TiSiC2 (space group P-4m2) by r2SCAN → unit-cell edge length a 3.189 Å, cell length c 4.617 Å
Zr2Ta2MoC5 (space group C2/m), neutral C vacancy (next to 6 Ta), 30-atom cell by PBEsol → mean outward relaxation of the nearest neighbours around the defect 0.118 Å, largest displacement of a host atom 0.126 Å
stannite Cu2CdSnSe4 (space group I-42m), Ru substituting for Cu, 1 in 8 by PBEsol (remark: doubtful) → total spin moment per cell 0.168 μB, largest on-site spin moment 0.079 μB
V2Cr2GaSe8 (space group Imm2), neutral chromium vacancy, 26-atom supercell by r2SCAN → electronic density of states near the Fermi level (within about 0.4 eV) 0.255 states/eV per atom, spin polarization ratio near the Fermi energy 78.11 %, total spin moment per cell 12 μB, largest on-site spin moment 2.998 μB